ordered Sc0.75In0.25N in C2/m, #12, C2/m order with 42% unlike pairs by PBEsol -> energy relative to the C2/m order with 46% unlike pairs 6.535 meV/atom